Calculated properties

PdCd3 in Pm-3m by DFT (PBE) -> electronic DOS in a window of about ±0.2 eV centered on the Fermi energy 0.320 states/eV per atom
WTiO4 in Cmmm, orthorhombic, uniaxial ε_[010] = +3%, ε_⊥ = 0 by DFT (PBEsol) -> electronic DOS in a window of about ±0.2 eV centered on the Fermi energy 0.591 states/eV per atom, ΔE vs. the undeformed cell 13.04 meV atom⁻¹, uniaxial tensile stress (negative in compression) 12.97 GPa
ZrPdSi2 in P4/mmm, tetragonal, in the ZrNiSi2 lattice by DFT-LDA -> electronic DOS in a window of about ±0.2 eV centered on the Fermi energy 0.410 states/eV per atom, Fermi velocity averaged over the Fermi surface 5.549 10⁵ m/s
Fe2PtNi in Pmmm, orthorhombic, -0.8% biaxial strain parallel to (010) by WC -> electronic DOS in a window of about ±0.2 eV centered on the Fermi energy 0.632 states/eV per atom, Fermi velocity averaged over the Fermi surface 4.008 10⁵ m/s, spin polarization P close to the Fermi level -33.50 %, largest local spin magnetic moment μ_spin 2.634 μ_B
RuWCN in P-6m2, hexagonal, under an applied pressure of 3 GPa by DFT (PBEsol) -> electronic DOS in a window of about ±0.2 eV centered on the Fermi energy 0.643 states/eV per atom
WC-type molybdenum phosphide by LDA+SOC -> electronic DOS in a window of about ±0.2 eV centered on the Fermi energy 0.410 states/eV per atom, Fermi velocity averaged over the Fermi surface 5.943 10⁵ m/s
YGaN2 in P4/mmm, tetragonal by r2SCAN meta-GGA (remark: doubtful) -> electronic DOS in a window of about ±0.2 eV centered on the Fermi energy 0.092 states/eV per atom
PbAlGeH in P3m1, trigonal, uniaxially strained by -1.5% along [0001] by LDA (VWN) (remark: doubtful) -> electronic DOS in a window of about ±0.2 eV centered on the Fermi energy 0.116 states/eV per atom
TiAl in P-6m2, +1% biaxial strain in the (0001) plane by DFT (PBE) -> electronic DOS in a window of about ±0.2 eV centered on the Fermi energy 1.327 states/eV per atom, Fermi velocity averaged over the Fermi surface 2.845 10⁵ m/s, ΔE vs. the undeformed cell 1.488 meV atom⁻¹, mean biaxial stress (tension positive) 1.829 GPa
MnAu2 in I4/mmm, tetragonal by DFT (PBE) -> electronic DOS in a window of about ±0.2 eV centered on the Fermi energy 0.334 states/eV per atom, Fermi velocity averaged over the Fermi surface 7.881 10⁵ m/s, spin polarization P close to the Fermi level -5.84 %, largest local spin magnetic moment μ_spin 3.888 μ_B; vs experiment: ordered moment = 3 μB (CaC2 type, for Mn)
MoGa4 in Immm, orthorhombic by DFT (PBE) -> electronic DOS in a window of about ±0.2 eV centered on the Fermi energy 0.279 states/eV per atom
GaB2N2As in P3m1, trigonal, under an applied pressure of 10 GPa by DFT (PBE) -> electronic DOS in a window of about ±0.2 eV centered on the Fermi energy 0.048 states/eV per atom
L12 AuCu3, under an applied pressure of 4 GPa by r2SCAN meta-GGA -> electronic DOS in a window of about ±0.2 eV centered on the Fermi energy 0.244 states/eV per atom
ordered W0.5Mo0.5N in Pmm2, orthorhombic, uniaxially strained by -1.5% along [001] by DFT (PBE) -> electronic DOS in a window of about ±0.2 eV centered on the Fermi energy 0.527 states/eV per atom, Fermi velocity averaged over the Fermi surface 5.411 10⁵ m/s, ΔE vs. the undeformed cell 3.891 meV atom⁻¹, uniaxial tensile stress (negative in compression) -8.030 GPa
HfZrCN in P2/m, monoclinic by optB86b-vdW -> electronic DOS in a window of about ±0.2 eV centered on the Fermi energy 0.256 states/eV per atom
HfTa4C5 in Immm, -0.5% uniaxial strain along [001] by DFT (PBEsol) -> electronic DOS in a window of about ±0.2 eV centered on the Fermi energy 0.264 states/eV per atom